Computed values

We ran PET-MAD-S 1.6 (machine-learned potential) on Mg5ZnO6 [P31m] (+3% biaxial strain in the (10-10) plane) and found that its volume is 12 Å³ per atom. When ordered Sn$_{0.5}$Si$_{0.5}$O$_2$ [P2$_1$, #4] is calculated with PBEsol, the electron effective mass is 0.53 electron masses. When cation-ordered wurtzite Zn$_3$WN$_4$ ((100) biaxial strain, ε = -2.4%) is calculated with PET-OMat-S (machine-learned potential), the energy relative to the unstrained cell is 10.67 meV/atom and the mean in-plane stress, positive in tension is -5.540 GPa. We ran SevenNet-0 (machine-learned potential) on ordered Hg$_{0.5}$Zn$_{0.5}$S$_{0.5}$Te$_{0.5}$ [P3m1, #156] (pressure: 1.5 GPa) (remark: without LO-TO splitting) and found that its highest zone-center phonon is 259 cm⁻¹. When In1 N4 Y3 [R$\bar{3}$m, #166] is calculated with SevenNet-l3i5+D3(BJ) (machine-learned potential), the volume is 14 Å³ per atom. When Li2 O1 [Fm$\bar{3}$m, #225] is calculated with PBEsol, the calculated smallest direct gap is 5.098 eV. We ran PBE on rhombohedral BiFeO3 [R3c] (-2.25% biaxial strain in the (0001) plane, other dimensions held) (remark: doubtful) and found that its electron effective mass is 6.77 electron masses. We ran PBEsol on 8H-SiC [P63mc] (-1.5% uniaxial strain along [0001]) and found that its hole mass (harmonic mean over directions) is 0.512 m_e, its energy relative to the unstrained cell is 4.289 meV/atom and its uniaxial stress, positive in tension is -8.176 GPa. In the lab, unstrained SiC (phase not stated) shows a hole mass of 1 m_e (mean value). We ran r²SCAN on B3 BeS and found that its volume is 14 Å³ per atom. We ran PBEsol on scheelite-type BaWO$_4$ and found that its volume is 16 Å³ per atom. When Fe3Pt2Ni5 [C2/m] (+1.5% biaxial strain in the (001) plane) is calculated with EAM (force field), the energy relative to the unstrained cell is 2.211 meV/atom and the mean in-plane stress, positive in tension is 1.909 GPa. We ran PBE on SnGeSi6 [R3m] (at 2 GPa) and found that its volume is 22 Å³ per atom. We ran LDA on HfVNb2N4 [P2/m] (on the lattice of HfTaNb2N4) and found that its magnetic moment is 0.0 μB per atom. When ordered Ba$_{0.5}$Sr$_{0.5}$FCl [Imma, #74] (uniaxial strain ∥ [010]: +0.5%) is calculated with PBE+D3(BJ), the electron effective mass is 0.56 electron masses. We ran PET-MAD-S 1.6 (machine-learned potential) on MgSO4 [Cmcm] (-2.25% uniaxial strain along [010]) and found that its energy relative to the unstrained cell is 2.108 meV/atom and its uniaxial stress, positive in tension is -2.726 GPa. When ordered SrHf$_{0.5}$Ti$_{0.5}$O$_3$ [I4/m, #87] is calculated with SevenNet-l3i5 (machine-learned potential), the formation energy is -3.3 eV per atom.